First-principles data

Compound & Space group & System & Functional & Remark & Result & measured \\
\hline
(110) tetragonal Ti$_2$Fe surface & I4/mmm, tetragonal & thickness t = 10.4 Å & DFT-PBEsol & - & γ$_{surf}$ 2.1 J/m^2 & - \\
monoclinic Na$_2$HSI & P2$_1$/m, monoclinic & P-on-S substitution, 1 out of 8 & r2SCAN+D3(BJ)-ATM & doubtful: differences from other cells or methods may come from unequal k-meshes, smearings or other settings & highest spin moment of any atom 0.112 μB & - \\
(110) B2 VTc surface & - & thickness t = 4.2 Å & r2SCAN+SOC & - & WF 4.5 eV & - \\
FeRhCoGa & F-43m & (110) surface, 4.1 Å film & optPBE-vdW & - & net magnetization 1.2 μB per atom & - \\
monoclinic CdZnSeTe & Cc, monoclinic & - & DFT-r2SCAN & - & average volume per atom 29 Å³ per atom & - \\
(100) triclinic Pt$_2$Au$_2$Cu$_3$ surface & P$\bar{1}$, triclinic & thickness t = 8.1 Å & MACE-MPA-0 (machine-learned potential) & - & γ$_{surf}$ 1.3 J/m^2 & - \\
tetragonal Mg$_4$RhGa & I4/mcm, tetragonal & Zn-on-Ga substitution, 1 out of 4 & SevenNet-0 (machine-learned potential) & - & substitution energy E$_{sub}$ 0.3 eV & - \\
(11$\bar{2}$0) hexagonal Y$_2$AsSb surface & P6$_3$/mmc, hexagonal & thickness t = 10.4 Å & DFT-HSE06 & doubtful: it includes the strain energy of another functional's geometry & γ$_{surf}$ 1.2 J/m^2 & - \\
orthorhombic Rb$_4$KI$_5$ & Immm, orthorhombic & neutral Rb vacancy defect (site 2 of 2), supercell of 30 atoms & DFT-HSE06 & - & computed largest energy gap near the Fermi level 4.726 eV; computed ε(lowest unoccupied) − ε(highest occupied) 0.000 eV; M$_{tot}$ per cell 1 μB; highest spin moment of any atom 0.154 μB & - \\
hexagonal V$_2$FePt$_6$ & P$\bar{6}$2m, hexagonal & neutral Fe-on-vanadium antisite defect, supercell of 27 atoms & DFT-PBEsol & not the ground state & D(E) averaged from about 0.4 eV below to about 0.4 eV above E$_F$ 0.849 states/eV per atom; spin polarization around the Fermi energy -9.74 %; M$_{tot}$ per cell 11.21 μB; highest spin moment of any atom 2.868 μB & - \\
monoclinic HgZn$_2$Te$_3$ & Cm, monoclinic & neutral Hg vacancy defect (site 1 of 2), supercell of 36 atoms & revPBE0 & doubtful: the k-mesh, or the interpolation on it, may be too coarse & computed largest energy gap near the Fermi level 1.213 eV; M$_{tot}$ per cell 1.999 μB; highest spin moment of any atom 0.242 μB & - \\
(010) monoclinic Si$_2$CGe surface & C2/m, monoclinic & thickness t = 5.3 Å & DFT-PBEsol & - & WF 4.6 eV & - \\
PdAg & P-6m2 & (11-20) surface, 5.6 Å film & optB88-vdW & doubtful: it includes the strain energy of another functional's geometry & γ$_{surf}$ 1.5 J/m^2 & - \\
W3Ge & Pm-3n & neutral W vacancy, 32-atom cell, W-rich & DFT-PBEsol & - & formation energy 1.2 eV & - \\
orthorhombic Ir$_2$Co$_3$NiAl$_2$ & Pmmm, orthorhombic & - & PBEsol+DMFT & - & long-time d-shell moment in the paramagnet (maximum over sites) 0.643 μB; maximum equal-time d-shell moment 1.558 μB; QP mass enhancement 1.751 & - \\
rhombohedral RuCo$_2$Cu & R3m, rhombohedral & Mn-on-Co substitution (site 4 of 4), x_Mn = 25% & optB88-vdW & - & D(E) averaged from about 0.4 eV below to about 0.4 eV above E$_F$ 1.276 states/eV per atom; spin polarization around the Fermi energy -20.05 %; M$_{tot}$ per cell 5.633 μB; highest spin moment of any atom 1.605 μB & - \\
TiTaGe & I4/mmm & - & r2SCAN+SOC & - & formation energy from the elements -0.5 eV/atom & - \\
monoclinic Nb$_2$TaMo$_5$W & Cm, monoclinic & - & HISS & - & computed E$_g$ 0.0 eV & - \\
tetragonal InGa$_6$AlN$_8$ & P$\bar{4}$m2, tetragonal & neutral Al-on-Ga antisite defect (site 1 of 2), 32-atom supercell, referenced to the pure elements & DFT-HSE06 & doubtful: it includes the strain energy of another functional's geometry & formation energy -1.8 eV & - \\
AlB2-type YB$_2$ & - & O-on-B substitution, 1 out of 16 & DFT-HSE06 & doubtful: it includes the strain energy of another functional's geometry & substitution energy E$_{sub}$ -1.9 eV & - \\
orthorhombic AuGaTe$_2$ & Ibam, orthorhombic & - & HSE06+D3(BJ) & doubtful: it includes the strain energy of another functional's geometry & formation energy from the elements -0.2 eV/atom & - \\
tetragonal Ba$_2$Sc$_2$O$_5$ & P4/mmm, tetragonal & Y-on-Sc substitution, 1 out of 8 & DFT-HSE06 & - & computed largest energy gap near the Fermi level 3.056 eV; computed ε(lowest unoccupied) − ε(highest occupied) 3.056 eV & - \\
V4MoPt5 & P4/mmm & (110) surface, 7.6 Å film & DFT-HSE06 & - & D(E) averaged from about 0.2 eV below to about 0.2 eV above E$_F$ 0.784 states/eV per atom & - \\
(11$\bar{2}$0) rhombohedral Au$_4$In$_2$Sb surface & R$\bar{3}$m, rhombohedral & thickness t = 7.2 Å & DFT-PBEsol & - & D(E) averaged from about 0.2 eV below to about 0.2 eV above E$_F$ 0.402 states/eV per atom & - \\
hexagonal Ti$_2$MoC$_2$Si & P$\bar{6}$m2, hexagonal & - & DFT-r2SCAN & - & D(E) averaged from about 0.4 eV below to about 0.4 eV above E$_F$ 0.400 states/eV per atom & - \\
monoclinic K$_2$Li$_3$I$_5$ & C2/m, monoclinic & Zn-on-Li substitution (4-fold site), 1 out of 9 & DFT-HSE06 & - & lattice parameter a 15.74 angstrom; unit cell dimension b 4.611 angstrom; cell parameter along the c axis 11.26 angstrom; mean distance between the dopant and its 4 nearest neighbours 2.947 angstrom; per-atom volume change ΔV/V$_0$ 1.767 % & - \\
(100) tetragonal VWRu surface & P4/nmm, tetragonal & thickness t = 7.6 Å & PET-OMat-S (machine-learned potential) & - & γ$_{surf}$ 3.0 J/m^2 & - \\
monoclinic SnInS$_2$Br & P2$_1$/m, monoclinic & two-dimensional structure, 2-layer slab & DFT-HSE06 & - & computed E$_g$ 2.3 eV & - \\
tetragonal PbO & P4/nmm, tetragonal & - & rVV10 & - & lattice parameter a 4.081 angstrom; cell parameter along the c axis 4.991 angstrom & a = 3.97 Å (tP4) \\
monoclinic In$_3$Al$_2$As$_5$ & C2/m, monoclinic & neutral In-on-Al antisite defect, supercell of 30 atoms & DFT-PBEsol & - & D(E) averaged from about 0.4 eV below to about 0.4 eV above E$_F$ 0.459 states/eV per atom & - \\
TaWCN & P-6m2 & (11-20) surface, 4.4 Å film & HISS & - & computed E$_g$ 0.0 eV & - \\
(110) tetragonal MoPt$_2$Ag surface & P4/mmm, tetragonal & thickness t = 5.9 Å & r2SCAN+SOC & - & WF 4.8 eV & - \\